Computed values

InAl2N3 (Cmc2_1, orthorhombic), (001) plane strained biaxially by -1% by DFT-PBE → mean electron mass 0.25 electron masses
W3GeSi5 (Imm2, orthorhombic), (001) plane strained biaxially by +1.6% by DFT-PBE (remark: doubtful) → density of states within about 0.2 eV of the Fermi level 0.105 states/eV per atom
indium(III) iodide (P2_1/c, monoclinic), (001) plane strained biaxially by +3% by r2SCAN+D3(BJ) → volume 45.3 Å³ per atom
In6P3As2Sb (P3m1, trigonal) by MACE-MPA-0+D3(BJ) (machine-learned potential) → bulk modulus 60 GPa
potassium telluride (Fm-3m, cubic), (110) plane strained biaxially by +1% by rSCAN → calculated smallest direct gap 2.423 eV
PbSnSTe (Pmm2, orthorhombic), (001) plane strained biaxially by +1% by DFT (LDA) → energy relative to the unstrained cell 1.650 meV/atom, mean in-plane stress, positive in tension 0.921 GPa
Zr2HfTiO8 (Immm), +0.8% biaxial strain in the (001) plane by PET-MAD-S 1.6+D3(BJ) (machine-learned potential) → energy relative to the unstrained cell 2.834 meV/atom, mean in-plane stress, positive in tension 4.630 GPa
BaFe2P2I2 (Immm) by MACE-MPA-0 (machine-learned potential) (remark: doubtful: it relaxed to a cell whose proportions differ from the given one's by over 8%) → volume 30.2 Å³ per atom
zinc silicon nitride (P-6m2, hexagonal), under 6 GPa by r2SCAN+D3(BJ) → volume 10.9 Å³ per atom
TiSeTe (P-3m1) by PBE+D3(BJ) → volume 23.6 Å³ per atom
RuIrO4 (Cmmm, orthorhombic), (010) plane strained biaxially by -2.4% by DFT (LDA) → volume 9.8 Å³ per atom
Sb2Sn2O7 (Fd-3m, cubic) by r2SCAN+D3(BJ)-ATM → calculated smallest direct gap 2.685 eV